* MgHgS2 (space group R3m), neutral mercury vacancy, 28-atom cell, chemical potentials of the pure elements: PET-OMat-S (machine-learned potential) formation energy E_f 2.69 eV
* W4SeTe7 (space group Pm), neutral hydrogen interstitial, 24-atom cell, chemical potentials of the pure elements: rev-vdW-DF2 (remark: doubtful) formation energy E_f 0.60 eV
* NbNiAl2 (100) (space group I-4m2), 5.7-Å-thick slab: MACE-MPA-0 (machine-learned potential) specific surface energy 1.81 J m⁻²
* stishovite (SiO2) (space group P4_2/mnm), (001) face, 4.0-Å-thick slab: r²SCAN valence band maximum below the vacuum level 7.25 eV [observed: SiO2 (amorphous): ionisation energy 9.4 eV]
* Ga5AlN6 (space group P3m1), Ge substituting for Ga (site 5 of 5), 1 in 20: r²SCAN lattice parameter along the a axis 3.176 Å, lattice parameter c 15.52 Å, average of the 4 shortest interatomic distances from the doping site 1.909 Å, change in average atomic volume 0.758 %
* Cd2SeTe (100) (space group Pmn2_1), 6.7-Å-thick slab: PBE0@PBE valence band maximum below the vacuum level 6.49 eV
* BaSi2 (space group P6/mmm), (11-20) surface, 8.2 Å film: GGA-PBEsol electron work function 3.22 eV
* PtPdSi2 (space group Pmc21), (010) surface, 6.0 Å film: r²SCAN electron work function 4.90 eV
* LuF3 (10-10) (space group P-3m1), 13.2-Å-thick slab: PBE+D3(BJ) valence band maximum below the vacuum level 8.86 eV
* Al2InGaSe4, neutral selenium vacancy (next to 2 Al and 1 Ga) in a sheet, simulation box of 32 atoms: GGA-PBEsol (remark: doubtful) valence band maximum below the vacuum level 5.62 eV
* Ga2AlAsSb2 (space group Imm2), (010) surface, 8.5 Å film: GGA-PBEsol electron affinity χ 4.08 eV
* orthorhombic perovskite NaTaO3 (001) (space group Pnma), 10.9-Å-thick slab: GGA-PBEsol valence band maximum below the vacuum level 6.35 eV